Simulation summary

[LAK on r²SCAN geometries] amorphous InGaZnO4 (a-InGaZnO4), Ga atom (neighbours O at 1.81, 1.86 and 1.88 Å; H at 1.58 Å; nearest metal Ga at 3.17 Å; 1.58 Å from the defect) at an O vacancy holding one H (charge +1; as H on metal; the missing O was bonded to 1 In, 1 Ga and 1 Zn; nearest metals Ga at 1.8 Å, Zn at 2.1 Å, In at 2.4 Å, Zn at 3.0 Å and Ga at 3.5 Å) (remark: such values missed their lab check; a learned potential made the glass; includes a lasting rearrangement of the glass): quadrupole coupling C_Q of ⁷¹Ga = -12.6 MHz, field-gradient asymmetry η = 0.64